Task: estimate the HSE06 hybrid DFT result for Hf₂TaNbS₈ (P3m1, No. 156).
Answer: calculated bandgap energy 0.00 eV

Q: What does r2SCAN meta-GGA give for Pb₂Sn₂STe₃ (P4/mmm, No. 123)?
A: The average volume per atom is 31.9 Å³/atom.

Q: What does AM05 give for Zr₄Mn₂Ir₄NiPtAl₄ (I-42m, No. 121)?
A: The density of electronic states g(E) within roughly 0.4 eV on either side of the Fermi level is 0.522 states/eV per atom.

Task: estimate the MACE-MPA-0 (machine-learned potential) result for Ta₄Fe₂NiPtSn₄ (I-4, No. 82).
Answer: E_f -0.17 eV/atom